Computed values

- trigonal CaCd2As2(0001) on cubic Si(100), coincidence cell 3: r2SCAN+rVV10 work of separation 1.21 J/m2, shortest film–substrate distance 2.47 Å, interfacial dipole shift -1.37 eV
- orthorhombic LaOS(111)/trigonal HfS2(0001) heterojunction: r2SCAN+rVV10 with HSE06 band edges valence-band offset (LaOS minus HfS2) 1.34 eV, conduction-band offset (LaOS minus HfS2) 2.00 eV
- rhombohedral TlErS2(0001) on cubic GaAs(111)A, coincidence cell 2: r2SCAN+rVV10 work of separation 0.307 J/m2, shortest film–substrate distance 2.84 Å, interfacial dipole shift -0.219 eV
- hexagonal LiO(11-20)/cubic Si(110) heterojunction: r2SCAN+rVV10 with HSE06 band edges valence-band offset (LiO minus Si) -3.34 eV, conduction-band offset (LiO minus Si) -0.0957 eV
- InGaP (In content 50%)/AlGaAs (Al content 50%) heterojunction on a (001) AlP0.75Sb0.25 substrate: HSE06+SOC conduction-band offset (Al0.5Ga0.5As minus In0.5Ga0.5P) 0.179 eV, valence-band offset (In0.5Ga0.5P minus Al0.5Ga0.5As) -0.191 eV, computed band gap E_g of In0.5Ga0.5P 1.95 eV, computed band gap E_g of Al0.5Ga0.5As 1.94 eV
- hexagonal Nb4AlC3(0001) on cubic TaN(100): r2SCAN+rVV10 work of separation 3.33 J/m2, shortest film–substrate distance 2.07 Å, work function of Nb4AlC3 minus that of TaN 1.48 eV
- monoclinic Nb2O5(100)/hexagonal WS2(0001) heterojunction: r2SCAN+rVV10 with HSE06 band edges valence-band offset (Nb2O5 minus WS2) -3.15 eV, conduction-band offset (Nb2O5 minus WS2) -0.547 eV
- P-3m1 ZrTe2(0001) on Pnma LaFeO3(110): r2SCAN+rVV10 with HSE06 band edges (remark: this method failed a lab check: a barrier's change between two metals on one substrate) Schottky barrier Φ_n 1.97 eV, Schottky barrier Φ_p 1.69 eV